Relaxed structures from a DFT study of an extra Ar atom in amorphous TaN

They can include metastable forms, forms that only their symmetry keeps from distorting, and reference structures, such as a clean host or a free molecule. Many lattices were held, and may come from another functional. Learned potentials proposed many of the starting structures, and made any amorphous part.

A cell of the glass with one added Ar atom (1 Ar, 56 N and 56 Ta atoms), relaxed in r2SCAN:
113
Lattice="10.8388 -0.2124 0.128 -0.2173 11.0257 0.0145 0.1401 0.0187 11.3057" pbc="T T T"
N 4.314 10.677 0.236
Ta 9.426 3.439 0.398
N 6.937 7.519 0.389
N 7.987 1.901 0.693
N 1.542 9.262 0.664
Ta 5.793 9.277 0.835
Ta 0.108 10.954 0.816
N 10.004 7.273 1.044
Ta 0.382 5.717 1.054
N 5.452 2.131 1.336
N 5.107 4.979 1.291
Ta 1.184 2.754 1.44
N 2.204 0.784 1.502
Ta 6.851 3.73 1.476
Ta 3.927 3.46 1.667
Ta 3.442 6.487 1.729
Ta 8.206 0.106 1.904
N 2.216 4.806 1.881
Ta 3.134 9.957 1.934
N 10.45 3.724 2.23
Ta 6.287 6.473 2.209
Ta 8.487 8.207 2.196
N 10.206 0.761 2.419
Ta 0.579 8.313 2.357
N 2.635 8.053 2.724
N 0.121 6.336 3.073
Ta 5.76 1.145 3.239
Ta 9.082 4.989 3.156
N 7.049 4.741 3.321
N 4.019 2.493 3.444
Ta 5.782 9.347 3.413
N 7.814 1.528 3.53
N 1.218 2.6 3.534
N 4.564 6.309 3.471
Ta 2.566 1.036 3.635
Ta 9.847 2.309 3.734
Ta 1.183 4.73 3.842
N 6.985 7.634 3.765
N 3.995 10.438 3.788
N 9.812 8.353 3.901
N 1.244 10.265 3.932
Ta 10.047 10.356 3.885
Ta 2.495 8.696 4.681
Ta 7.15 3.113 4.773
N 8.943 6.117 4.997
N 2.014 6.541 5.051
Ta -0.001 7.08 5.058
Ta 3.917 5.831 5.199
Ta 6.992 5.831 5.22
Ta 8.145 8.488 5.181
Ta 7.886 0.412 5.447
N 10.243 0.862 5.352
Ta 4.242 2.757 5.445
N 2.646 4.116 5.411
N 5.507 4.344 5.407
N 5.943 1.423 5.522
Ta 1.054 2.625 5.638
N 2.944 1.127 5.768
Ta 4.477 10.691 5.799
N 4.051 8.551 5.948
Ta 1.067 10.846 6.092
Ta 9.525 4.309 6.194
N 1.13 8.689 6.191
N 6.66 9.726 6.235
N 8.167 2.388 6.42
N 5.4 6.475 6.419
Ta 1.519 5.243 6.826
N 9.029 8.168 6.944
N 10.54 6.022 7.208
N 7.731 5.016 7.258
Ta 5.651 8.222 7.261
Ta 9.771 1.418 7.444
N 4.33 3.069 7.545
N 1.199 1.706 7.621
Ta 5.661 4.75 7.607
N 10.304 10.349 7.609
Ta 6.201 1.956 7.71
Ta 2.767 9.055 7.681
Ta 8.287 9.873 7.774
Ta 3.319 1.122 7.897
Ta 10.764 8.157 7.953
N 9.997 3.458 8.183
Ta 8.201 6.721 8.208
N 1.886 4.506 8.776
N 4.235 8.03 8.798
N 7.105 8.371 8.922
Ar 5.742 10.512 8.916
Ta 0.806 10.929 9.031
Ta 8.126 3.774 9.058
N 2.912 10.538 9.235
N 7.537 1.816 9.31
Ta 10.744 5.273 9.309
Ta 2.835 6.405 9.323
Ta 0.665 2.741 9.39
N 4.676 5.315 9.363
Ta 3.657 3.556 9.467
N 4.775 1.773 9.643
N 9.663 7.288 9.652
Ta 5.652 7.063 9.964
Ta 9.165 0.795 10.42
Ta 8.424 8.94 10.472
N 10.24 10.027 10.535
N 1.262 6.293 10.601
Ta 0.525 8.226 10.614
Ta 3.398 9.02 10.611
Ta 3.218 0.942 10.886
Ta 6.335 1.198 11.031
N 7.691 4.285 10.97
N 3.783 7.012 11.12
Ta 8.623 6.096 11.202
N 7.336 10.583 11.229
N 2.965 2.977 11.306
N 10.895 1.765 11.358

A cell of the glass after its guest was taken out (56 N and 56 Ta atoms), relaxed in r2SCAN:
112
Lattice="10.8388 -0.2124 0.128 -0.2173 11.0257 0.0145 0.1401 0.0187 11.3057" pbc="T T T"
N 4.293 10.683 0.254
Ta 9.542 3.409 0.415
N 6.949 7.553 0.464
N 5.307 4.773 0.626
N 1.554 9.267 0.601
N 8.016 1.854 0.662
Ta 0.159 10.973 0.828
Ta 5.768 9.297 0.91
Ta 0.367 5.747 0.988
N 9.948 7.312 0.996
Ta 6.921 3.585 1.346
Ta 1.418 2.808 1.408
N 2.215 0.807 1.491
N 5.414 2.094 1.455
Ta 3.422 6.701 1.717
N 2.208 4.898 1.787
Ta 8.174 0.051 1.915
Ta 3.998 3.662 1.974
Ta 3.126 10.015 1.972
Ta 6.245 6.31 2.13
N 10.571 3.713 2.246
Ta 8.407 8.153 2.212
Ta 0.548 8.303 2.283
N 10.147 0.698 2.404
N 2.575 8.141 2.765
N 4.471 5.504 3.036
N 0.092 6.341 3.013
Ta 9.078 4.961 3.114
Ta 5.706 1.025 3.256
N 7.034 4.64 3.259
N 7.762 1.524 3.464
N 1.211 2.516 3.509
N 4.147 2.479 3.647
Ta 5.782 9.284 3.561
Ta 2.682 1.071 3.675
Ta 9.868 2.279 3.673
Ta 1.167 4.701 3.721
N 6.921 7.52 3.745
N 9.796 8.328 3.865
Ta 10.072 10.311 3.854
N 3.996 10.37 3.853
N 1.255 10.355 4.042
Ta 7.166 3.055 4.745
Ta 2.479 8.745 4.738
Ta 3.919 5.616 4.973
N 8.933 6.137 4.979
N 2.126 6.584 5.024
Ta 0.043 7.021 5.02
N 2.541 4.066 5.231
Ta 6.979 5.781 5.176
Ta 8.158 8.391 5.178
Ta 7.896 0.327 5.314
N 10.242 0.85 5.346
N 5.921 1.361 5.492
N 5.603 4.245 5.507
Ta 1.03 2.631 5.632
Ta 4.191 2.843 5.689
N 2.869 1.164 5.823
Ta 4.385 10.735 5.901
N 6.539 9.612 5.975
N 5.254 6.629 6.089
Ta 0.955 10.908 6.136
Ta 9.466 4.338 6.177
N 1.07 8.718 6.224
N 3.903 8.726 6.187
N 8.133 2.407 6.371
Ta 1.605 5.213 6.729
N 10.617 6.074 7.112
N 8.747 8.268 7.064
N 7.649 5.161 7.217
Ta 5.55 8.235 7.273
Ta 9.695 1.444 7.46
Ta 6.248 1.592 7.639
N 1.061 1.705 7.599
Ta 5.483 5.09 7.602
N 10.125 10.363 7.693
Ta 2.619 9.075 7.804
Ta 3.383 1.056 7.919
Ta 10.585 8.247 7.858
Ta 7.998 10.052 7.863
N 9.926 3.532 8.148
Ta 7.935 6.811 8.275
N 6.165 3.504 8.553
N 1.68 4.656 8.672
N 4.163 8.042 8.836
Ta 0.966 0.006 8.999
N 7.837 1.379 9.008
N 6.843 8.574 9.044
Ta 8.114 3.565 9.093
Ta 10.584 5.372 9.173
Ta 0.636 2.863 9.341
N 4.505 5.384 9.326
Ta 2.714 6.379 9.318
N 2.779 10.503 9.332
N 4.88 1.541 9.522
N 9.543 7.355 9.603
Ta 5.588 7.13 10.142
Ta 4.861 3.685 10.327
Ta 9.199 0.798 10.453
N 1.103 6.37 10.486
Ta 8.345 8.978 10.477
N 10.229 10.059 10.539
Ta 0.443 8.311 10.559
Ta 3.48 9.02 10.63
Ta 3.247 1.005 10.848
N 7.933 4.246 10.944
Ta 6.272 1.133 11.073
N 3.591 6.99 11.099
N 0.163 2.005 11.232
Ta 8.579 6.111 11.21
N 7.327 10.576 11.242
N 3.2 3.055 11.316

A cell of the glass after its guest was taken out (56 N and 56 Ta atoms), relaxed in r2SCAN:
112
Lattice="10.8388 -0.2124 0.128 -0.2173 11.0257 0.0145 0.1401 0.0187 11.3057" pbc="T T T"
N 4.292 10.675 0.237
Ta 9.438 3.446 0.364
N 6.934 7.549 0.445
N 1.553 9.272 0.634
N 7.997 1.893 0.656
Ta 0.139 10.966 0.812
Ta 5.783 9.311 0.863
Ta 0.371 5.712 1.032
N 10.004 7.292 1.008
N 5.468 2.074 1.316
N 5.102 4.939 1.292
Ta 1.228 2.782 1.389
Ta 6.863 3.694 1.447
N 2.229 0.822 1.488
Ta 3.961 3.394 1.663
Ta 3.422 6.448 1.748
N 2.222 4.774 1.85
Ta 8.205 0.116 1.896
Ta 3.146 9.959 1.964
N 10.462 3.708 2.22
Ta 6.292 6.437 2.202
Ta 8.475 8.191 2.18
Ta 0.588 8.301 2.333
N 10.203 0.751 2.39
N 2.641 8.053 2.729
N 0.113 6.326 3.037
Ta 9.083 4.981 3.155
Ta 5.763 1.129 3.251
N 7.033 4.714 3.324
N 7.79 1.571 3.469
N 4.068 2.445 3.538
N 1.206 2.562 3.505
N 4.582 6.261 3.455
Ta 5.824 9.37 3.5
Ta 2.566 1.052 3.669
Ta 9.839 2.294 3.701
N 7.005 7.622 3.748
Ta 1.172 4.692 3.802
N 3.988 10.373 3.808
N 9.836 8.337 3.872
N 1.266 10.262 3.906
Ta 10.045 10.336 3.853
Ta 2.479 8.698 4.703
Ta 7.142 3.109 4.776
N 8.94 6.144 5.012
N 2.057 6.538 5.046
Ta 0.037 7.026 5.047
Ta 3.918 5.775 5.16
Ta 6.99 5.832 5.17
Ta 8.197 8.465 5.172
Ta 7.912 0.377 5.345
N 10.23 0.864 5.349
N 2.614 4.078 5.279
N 5.932 1.384 5.509
Ta 1.048 2.61 5.633
Ta 4.215 2.806 5.633
N 5.553 4.313 5.579
N 2.902 1.102 5.773
Ta 4.46 10.666 5.824
N 6.579 9.671 6.033
N 3.92 8.626 6.102
Ta 0.951 10.845 6.069
Ta 9.507 4.33 6.2
N 5.366 6.67 6.23
N 1.085 8.684 6.201
N 8.158 2.433 6.383
Ta 1.604 5.159 6.819
N 8.807 8.225 7.03
N 10.622 6.033 7.177
N 7.731 5.127 7.283
Ta 5.592 8.348 7.313
Ta 9.701 1.434 7.457
N 1.075 1.669 7.577
N 10.181 10.33 7.628
Ta 6.186 1.558 7.663
Ta 5.653 5.266 7.703
Ta 3.295 0.959 7.839
Ta 2.65 9.03 7.761
Ta 8.088 9.987 7.829
Ta 10.633 8.217 7.895
N 9.922 3.476 8.19
N 5.941 3.424 8.347
Ta 8.056 6.814 8.305
N 1.896 4.51 8.755
N 4.172 8.059 8.854
Ta 8.022 3.686 9.043
N 6.931 8.607 9.034
Ta 0.725 10.98 8.997
N 7.63 1.616 9.235
Ta 3.992 3.393 9.185
Ta 0.672 2.78 9.345
Ta 10.673 5.289 9.262
N 2.741 10.462 9.311
Ta 2.821 6.356 9.386
N 4.799 1.471 9.473
N 4.62 5.379 9.46
N 9.617 7.319 9.628
Ta 5.631 7.149 10.05
Ta 9.187 0.795 10.427
N 1.178 6.315 10.545
Ta 8.389 8.964 10.511
N 10.239 10.023 10.543
Ta 0.5 8.263 10.567
Ta 3.463 9.011 10.64
Ta 3.204 0.956 10.842
Ta 6.339 1.135 10.943
N 7.685 4.266 10.948
N 0.099 2 11.201
N 3.146 2.985 11.171
Ta 8.597 6.088 11.204
N 3.688 7.01 11.165
N 7.327 10.588 11.216

A cell of the glass after its guest was taken out (56 N and 56 Ta atoms), relaxed in r2SCAN:
112
Lattice="10.8388 -0.2124 0.128 -0.2173 11.0257 0.0145 0.1401 0.0187 11.3057" pbc="T T T"
N 4.331 10.678 0.249
Ta 9.537 3.432 0.419
N 6.962 7.561 0.444
N 1.575 9.284 0.629
N 8.056 1.884 0.675
N 5.295 4.814 0.674
Ta 0.167 10.997 0.842
Ta 5.804 9.305 0.895
Ta 0.37 5.782 1.012
N 9.963 7.34 1.024
N 5.413 2.118 1.446
Ta 1.393 2.829 1.404
Ta 6.926 3.609 1.351
N 2.243 0.809 1.511
Ta 3.422 6.712 1.682
N 2.198 4.939 1.789
Ta 8.194 0.07 1.921
Ta 3.958 3.7 1.965
Ta 3.16 9.997 1.95
Ta 6.254 6.326 2.131
N 10.558 3.739 2.245
Ta 8.403 8.172 2.238
Ta 0.554 8.322 2.326
N 10.167 0.721 2.436
N 2.593 8.134 2.763
Ta 9.074 4.974 3.131
N 4.454 5.577 3.056
N 0.089 6.354 3.055
Ta 5.747 1.056 3.247
N 7.039 4.655 3.259
N 7.788 1.538 3.495
N 4.082 2.411 3.541
N 1.216 2.572 3.522
Ta 5.739 9.296 3.543
Ta 2.6 1.06 3.647
Ta 9.887 2.309 3.712
Ta 1.186 4.731 3.75
N 6.859 7.517 3.764
N 9.782 8.338 3.895
Ta 10.057 10.329 3.887
N 3.969 10.416 3.859
N 1.242 10.335 4.054
Ta 2.48 8.721 4.738
Ta 7.171 3.079 4.769
Ta 3.887 5.598 4.951
N 8.9 6.134 4.995
N 2.07 6.55 5.037
Ta -0.001 7.063 5.042
Ta 6.931 5.785 5.244
Ta 8.104 8.395 5.169
Ta 7.891 0.377 5.4
N 10.277 0.836 5.376
N 2.596 4.063 5.393
N 5.529 4.252 5.379
N 5.951 1.393 5.52
Ta 1.037 2.618 5.646
Ta 4.24 2.707 5.576
N 2.878 1.127 5.808
Ta 4.48 10.712 5.892
N 4.003 8.639 6.034
N 6.569 9.647 6.061
Ta 9.482 4.331 6.179
N 1.094 8.697 6.232
Ta 1.003 10.879 6.155
N 5.201 6.416 6.337
N 8.208 2.386 6.352
Ta 1.475 5.228 6.754
N 8.885 8.237 6.995
N 10.527 6.097 7.169
Ta 5.571 8.171 7.248
N 7.642 5.031 7.286
Ta 9.72 1.433 7.476
N 1.16 1.737 7.64
N 4.29 2.993 7.61
Ta 5.58 4.626 7.574
N 10.233 10.38 7.688
Ta 6.237 1.835 7.763
Ta 2.725 9.079 7.751
Ta 8.138 9.945 7.817
Ta 10.652 8.268 7.931
Ta 3.408 1.126 7.952
N 9.964 3.523 8.152
Ta 8.039 6.784 8.21
N 1.72 4.64 8.663
N 4.194 8.004 8.8
Ta 8.107 3.761 9.039
N 6.906 8.572 8.972
Ta 0.828 11.013 9.048
N 7.731 1.678 9.173
Ta 10.625 5.371 9.232
N 4.601 5.343 9.259
Ta 2.772 6.344 9.309
N 2.91 10.547 9.292
Ta 0.657 2.856 9.367
N 4.955 1.621 9.629
N 9.591 7.341 9.627
Ta 5.636 7.115 10.057
Ta 9.219 0.806 10.426
Ta 4.83 3.719 10.391
Ta 8.376 8.988 10.421
N 1.171 6.369 10.521
Ta 0.491 8.312 10.584
Ta 3.488 9.035 10.605
N 10.256 10.072 10.554
Ta 3.301 1.036 10.885
N 7.916 4.279 10.94
Ta 6.346 1.177 11.092
N 3.677 6.983 11.054
Ta 8.595 6.135 11.225
N 7.373 10.581 11.237
N 0.153 2.013 11.254
N 3.155 3.092 11.336

A cell of the glass with one added Ar atom (1 Ar, 56 N and 56 Ta atoms), relaxed in r2SCAN:
113
Lattice="11.1741 0.145 -0.0161 0.1468 11.2452 0.08 -0.0188 0.0754 10.7747" pbc="T T T"
N 2.31 1.992 0.159
N 9.948 3.947 0.153
N 7.512 1.476 0.28
Ta 3.744 3.653 0.306
Ta 10.251 6.177 0.378
Ta 7.66 7.936 0.402
Ta 1.796 8.028 0.382
Ta 10.294 9.289 0.396
Ta 6.857 4.859 0.519
N 3.07 10.032 0.602
Ta 5.162 9.466 0.93
Ta 3.647 0.648 1.037
Ta 7.731 10.806 1.036
N 9.507 7.694 1.537
Ta 6.146 2.271 1.558
N 3.741 5.362 1.564
N 3.75 7.978 1.628
N 10.598 1.728 1.68
Ta 1.58 5.209 1.682
N 5.614 0.186 1.812
N 7.827 3.584 1.83
N 0.785 9.119 1.897
N 6.884 6.204 2.009
N 9.511 10.434 2.055
N 7.001 9.019 2.165
Ta 1.58 2.246 2.252
Ta 9.99 3.739 2.269
N 1.971 0.298 2.458
N 10.785 5.618 2.478
Ta 2.792 9.546 2.732
Ta 0.194 10.853 2.746
Ta 4.029 3.788 2.903
Ta 0.266 7.402 3.067
Ar 8.054 1.194 3.245
Ta 3.689 6.629 3.23
Ta 8.899 8.84 3.157
Ta 6.993 4.563 3.44
Ta 6.508 7.463 3.45
N 5.708 2.692 3.574
N 0.439 2.992 3.7
Ta 4.455 0.628 3.751
N 2.435 4.98 3.767
N 2.134 7.83 4.022
N 5.107 5.227 4.072
N 8.856 4.075 4.193
Ta 9.403 6.095 4.479
N 4.854 7.953 4.495
N 0.223 10.038 4.594
N 3.451 10.375 4.654
N 6.145 11.197 4.962
Ta 2.34 3.144 5.054
N 7.345 6.342 5.066
N 11.234 6.808 5.142
N 8.64 9.418 5.117
Ta 10.445 3.231 5.253
N 9.388 1.473 5.384
N 4 1.765 5.493
Ta 5.26 3.491 5.457
Ta 2.076 6.098 5.559
Ta 1.982 9.168 5.668
Ta 8.049 11.245 5.651
N 1.214 1.502 5.783
Ta 10.339 8.575 5.846
Ta 4.935 6.293 5.929
Ta 5.094 9.543 5.858
Ta 10.954 0.264 6.003
N 3.573 4.598 6.187
N 7.005 2.706 6.329
N 0.872 4.06 6.261
Ta 7.655 4.758 6.432
Ta 7.539 8.119 6.382
Ta 2.922 0.313 6.561
Ta 10.77 5.673 6.93
Ta 5.737 0.971 6.997
N 0.455 9.553 7.11
N 6.806 10.1 7.145
N 3.373 9.514 7.164
N 9.506 3.924 7.256
N 5.478 7.829 7.303
Ta 8.55 2.028 7.402
N 9.438 11.251 7.451
N 1.498 6.45 7.599
Ta 0.951 2.413 7.671
N 4.92 2.754 7.947
Ta 3.265 7.537 7.916
Ta 4.007 4.528 8.264
N 1.758 0.501 8.415
N 7.115 1.079 8.542
Ta 0.359 8.036 8.545
N 4.52 11.304 8.454
Ta 8.93 7.463 8.574
Ta 6.3 6.387 8.659
N 2.096 3.714 8.831
Ta 5.515 9.348 8.792
Ta 8.247 10.199 8.796
Ta 11.095 11.23 8.812
Ta 3.367 1.739 9.082
N 10.622 6.135 9.055
N 10.824 2.005 9.237
Ta 8.919 4.467 9.177
Ta 2.912 10.123 9.381
Ta 6.484 2.758 9.482
Ta 1.543 5.673 9.584
N 5.312 4.856 9.926
N 0.824 9.59 9.943
N 8.076 6.173 10.135
N 5.71 7.752 10.268
N 6.773 10 10.291
N 9.472 11.107 10.276
Ta 0.753 3.259 10.455
N 4.856 2.019 10.614
Ta 9.429 1.881 10.729
Ta 4.085 6.643 10.728

A cell of the glass after its guest was taken out (56 N and 56 Ta atoms), relaxed in r2SCAN:
112
Lattice="11.1741 0.145 -0.0161 0.1468 11.2452 0.08 -0.0188 0.0754 10.7747" pbc="T T T"
N 2.321 1.995 0.156
N 9.95 3.95 0.156
N 7.513 1.458 0.271
Ta 3.767 3.645 0.322
Ta 10.244 6.196 0.39
Ta 7.68 7.945 0.393
Ta 1.782 8.04 0.389
Ta 10.288 9.316 0.402
Ta 6.88 4.824 0.538
N 3.075 10.03 0.59
Ta 5.155 9.476 0.926
Ta 7.71 10.82 1.05
Ta 3.652 0.651 1.057
Ta 6.171 2.247 1.58
N 3.742 5.36 1.574
N 9.511 7.727 1.558
N 3.746 7.986 1.636
N 10.606 1.752 1.677
Ta 1.577 5.204 1.69
N 5.645 0.176 1.823
N 7.852 3.508 1.859
N 0.762 9.139 1.908
N 6.948 6.148 2.044
N 9.447 10.517 2.106
Ta 1.584 2.25 2.247
N 6.982 8.978 2.164
Ta 9.971 3.727 2.272
N 1.913 0.286 2.424
N 10.787 5.624 2.473
Ta 2.773 9.556 2.728
Ta 0.144 10.872 2.767
Ta 4.034 3.775 2.916
Ta 0.252 7.418 3.076
Ta 3.696 6.629 3.238
Ta 8.866 8.87 3.168
Ta 7.008 4.502 3.461
Ta 6.51 7.425 3.455
N 5.744 2.67 3.592
N 0.453 2.999 3.698
Ta 4.49 0.636 3.765
N 2.445 4.978 3.778
N 2.134 7.833 4.021
N 5.125 5.223 4.074
N 8.873 4.099 4.19
Ta 9.402 6.104 4.491
N 4.858 7.945 4.497
N 0.214 10.002 4.6
N 3.453 10.388 4.641
N 6.182 11.197 4.925
N 9.322 1.404 5.121
Ta 2.351 3.139 5.067
N 7.35 6.348 5.085
N 11.233 6.814 5.149
N 8.635 9.392 5.145
Ta 10.445 3.207 5.235
N 4.024 1.762 5.507
Ta 5.262 3.497 5.472
Ta 2.078 6.107 5.557
Ta 8.08 11.25 5.575
Ta 1.981 9.181 5.662
N 1.236 1.484 5.763
Ta 5.096 9.541 5.849
Ta 4.927 6.294 5.933
Ta 10.34 8.575 5.862
Ta 10.944 0.283 5.976
N 3.565 4.596 6.197
N 7.002 2.736 6.344
N 0.851 4.044 6.256
Ta 7.523 8.122 6.41
Ta 7.646 4.781 6.462
Ta 2.934 0.316 6.559
Ta 10.769 5.669 6.933
Ta 5.757 0.967 6.981
N 0.449 9.575 7.11
N 6.779 10.104 7.14
N 9.484 3.942 7.245
N 3.385 9.519 7.161
N 5.471 7.824 7.311
Ta 8.555 2.036 7.361
N 9.424 11.274 7.396
Ta 0.921 2.398 7.647
N 1.507 6.441 7.605
Ta 3.264 7.54 7.917
N 4.929 2.757 7.956
Ta 4 4.517 8.277
N 1.76 0.51 8.409
N 4.522 11.318 8.448
N 7.131 1.078 8.526
Ta 0.365 8.044 8.543
Ta 8.931 7.467 8.581
Ta 6.303 6.389 8.684
N 2.071 3.708 8.82
Ta 5.51 9.351 8.79
Ta 8.234 10.225 8.775
Ta 11.087 11.224 8.79
Ta 3.371 1.747 9.089
N 10.619 6.139 9.061
N 10.817 2.004 9.235
Ta 8.925 4.47 9.183
Ta 2.901 10.128 9.374
Ta 6.497 2.747 9.486
Ta 1.54 5.677 9.597
N 5.323 4.856 9.948
N 0.818 9.6 9.941
N 8.082 6.169 10.155
N 5.711 7.755 10.28
N 6.774 10.006 10.288
N 9.473 11.116 10.257
Ta 0.757 3.255 10.455
N 4.866 2.005 10.626
Ta 9.435 1.881 10.735
Ta 4.082 6.646 10.74

A cell of the glass after its guest was taken out (56 N and 56 Ta atoms), relaxed in r2SCAN:
112
Lattice="11.1741 0.145 -0.0161 0.1468 11.2452 0.08 -0.0188 0.0754 10.7747" pbc="T T T"
N 9.948 3.982 0.099
N 7.519 1.553 0.198
N 2.316 1.953 0.151
Ta 3.783 3.606 0.313
Ta 10.322 6.246 0.384
Ta 1.809 7.974 0.404
Ta 10.428 9.395 0.441
Ta 7.687 8.02 0.464
Ta 6.771 4.975 0.59
N 3.028 9.957 0.63
Ta 3.725 0.588 0.933
Ta 5.19 9.487 0.961
Ta 7.753 10.907 1.161
N 10.636 1.88 1.487
N 9.622 7.819 1.538
Ta 6.262 2.3 1.567
N 3.765 5.304 1.62
Ta 1.608 5.119 1.702
N 3.78 7.967 1.711
N 5.588 0.173 1.901
N 7.837 3.754 1.875
N 9.639 10.654 1.937
N 0.819 9.023 1.976
N 6.634 6.4 2.083
Ta 9.886 3.721 2.204
Ta 1.605 2.092 2.264
N 7.264 9.154 2.262
N 10.763 5.576 2.433
N 2.36 0.321 2.585
Ta 2.677 9.482 2.713
Ta 4.075 3.691 2.947
Ta 0.346 7.279 3.097
Ta 10.041 0.794 3.198
Ta 9.388 9.095 3.224
Ta 3.752 6.568 3.288
Ta 6.96 4.743 3.49
N 5.868 2.597 3.644
Ta 6.823 7.658 3.599
Ta 4.316 0.611 3.672
N 0.352 2.796 3.668
N 2.432 4.916 3.777
N 2.17 7.744 4.061
N 5.039 5.081 4.164
Ta 7.335 1.32 4.44
N 8.73 4.163 4.36
N 4.993 7.865 4.429
N 10.701 10.149 4.496
Ta 9.284 6.188 4.576
N 3.44 10.257 4.684
N 8.465 8.405 4.855
N 6.192 11.164 4.968
N 9.328 1.451 5.131
Ta 2.352 3.065 5.052
Ta 10.358 3.329 5.193
N 7.153 6.282 5.234
N 11.19 6.831 5.187
N 4.039 1.682 5.502
Ta 5.224 3.446 5.543
Ta 2.07 6.063 5.562
N 1.276 1.393 5.74
Ta 1.953 9.07 5.735
Ta 10.919 0.243 5.908
Ta 4.961 6.244 5.946
Ta 5.106 9.494 5.879
Ta 10.261 8.564 5.993
N 7.07 2.524 6.134
N 0.833 4.024 6.205
N 3.542 4.542 6.221
Ta 7.65 4.706 6.428
Ta 2.935 0.241 6.533
Ta 7.445 8.079 6.597
Ta 5.755 0.831 6.954
Ta 10.771 5.679 6.963
N 0.476 9.578 7.11
N 9.511 3.914 7.25
N 3.332 9.489 7.181
N 6.762 10.013 7.211
Ta 8.696 1.951 7.295
N 5.427 7.795 7.382
N 9.565 11.231 7.433
Ta 0.952 2.366 7.577
N 1.514 6.384 7.606
N 5.003 2.72 7.873
Ta 3.285 7.522 7.909
Ta 4.022 4.481 8.272
N 1.813 0.498 8.4
N 7.228 1.075 8.423
N 4.567 11.278 8.415
Ta 0.396 8.001 8.549
Ta 6.311 6.348 8.742
Ta 8.943 7.482 8.684
Ta 8.281 10.264 8.706
N 2.075 3.652 8.784
Ta 11.171 11.199 8.771
Ta 5.597 9.292 8.909
Ta 3.424 1.726 9.043
N 10.797 2.026 9.099
N 10.642 6.137 9.071
Ta 8.875 4.483 9.153
Ta 6.551 2.786 9.446
Ta 3.007 10.145 9.425
Ta 1.588 5.619 9.581
N 5.304 4.816 9.939
N 0.896 9.558 9.927
N 8.094 6.178 10.248
N 9.554 11.114 10.2
N 5.741 7.739 10.343
Ta 0.763 3.206 10.424
N 6.872 10.037 10.38
Ta 9.427 1.888 10.59
N 4.907 1.999 10.588
Ta 4.112 6.61 10.799

A cell of the glass after its guest was taken out (56 N and 56 Ta atoms), relaxed in r2SCAN:
112
Lattice="11.1741 0.145 -0.0161 0.1468 11.2452 0.08 -0.0188 0.0754 10.7747" pbc="T T T"
N 7.508 1.519 0.147
N 2.306 2.011 0.141
N 9.953 3.952 0.078
Ta 3.796 3.646 0.299
Ta 10.335 9.192 0.253
Ta 10.306 6.116 0.354
Ta 7.627 7.988 0.417
Ta 1.823 8.056 0.449
Ta 6.885 4.901 0.572
N 2.989 9.99 0.652
Ta 3.633 0.608 0.939
Ta 5.187 9.514 0.939
Ta 7.964 10.825 1.104
N 9.51 7.672 1.387
N 10.579 1.82 1.583
N 3.759 5.352 1.585
Ta 6.306 2.135 1.653
Ta 1.626 5.163 1.698
N 3.837 8.033 1.708
N 7.849 3.666 1.85
N 5.432 0.128 1.894
N 6.779 6.339 2.067
N 0.544 9.073 2.062
Ta 9.941 3.795 2.25
N 7.303 9.178 2.208
Ta 1.593 2.152 2.264
N 10.82 5.644 2.518
N 2.316 0.349 2.618
N 7.903 0.935 2.621
Ta 2.583 9.551 2.762
Ta 4.047 3.715 2.915
Ta 9.551 9.194 2.893
Ta 9.653 0.855 3.175
Ta 0.58 7.29 3.172
Ta 3.812 6.609 3.258
Ta 6.984 4.648 3.475
Ta 6.904 7.665 3.535
N 5.717 2.63 3.603
N 0.456 2.909 3.691
Ta 4.439 0.594 3.768
N 2.466 4.968 3.771
N 5.075 5.103 4.107
N 2.311 7.758 4.123
N 8.812 4.153 4.278
Ta 9.489 6.139 4.321
N 5.083 7.866 4.386
N 8.683 8.08 4.47
N 10.025 10.369 4.541
N 3.494 10.246 4.697
Ta 2.353 3.086 5.046
N 6.208 11.121 4.975
N 7.222 6.243 5.143
N 9.342 1.461 5.196
Ta 10.371 3.254 5.2
N 0.106 6.627 5.187
N 4.044 1.707 5.528
Ta 5.254 3.441 5.464
Ta 2.16 6.045 5.58
N 1.291 1.389 5.737
Ta 8.174 10.903 5.682
Ta 10.316 8.572 5.764
Ta 2.012 9.028 5.764
Ta 5.171 9.471 5.836
Ta 5.025 6.249 5.921
Ta 11.145 11.419 5.991
N 0.842 4.006 6.22
N 3.581 4.554 6.202
N 7.007 2.729 6.316
Ta 7.674 4.716 6.393
Ta 7.632 8.096 6.433
Ta 2.949 0.231 6.533
Ta 5.791 0.928 6.93
Ta 10.794 5.668 6.91
N 0.418 9.533 7.108
N 9.509 3.907 7.217
N 3.412 9.491 7.229
N 6.842 10.07 7.16
Ta 8.568 1.981 7.262
N 5.557 7.805 7.312
N 9.486 11.253 7.405
Ta 0.976 2.335 7.605
N 1.55 6.416 7.594
N 4.962 2.739 7.936
Ta 3.33 7.518 7.896
Ta 4.024 4.488 8.252
N 1.794 0.466 8.383
N 4.577 11.329 8.39
N 7.171 1.077 8.462
Ta 0.388 8.014 8.524
Ta 8.967 7.468 8.639
Ta 6.296 6.345 8.692
N 2.02 3.717 8.762
Ta 5.603 9.341 8.827
Ta 8.253 10.224 8.8
Ta 11.132 11.198 8.779
N 10.648 6.074 9.016
Ta 3.392 1.729 9.053
Ta 8.909 4.491 9.12
N 10.844 1.993 9.181
Ta 3.009 10.167 9.414
Ta 6.516 2.729 9.498
Ta 1.615 5.685 9.587
N 0.919 9.564 9.892
N 5.317 4.86 9.971
N 8.078 6.194 10.16
N 5.708 7.77 10.278
N 9.537 11.081 10.302
Ta 0.765 3.268 10.41
N 6.82 10.034 10.363
N 4.879 2.009 10.627
Ta 9.429 1.908 10.652
Ta 4.11 6.637 10.746
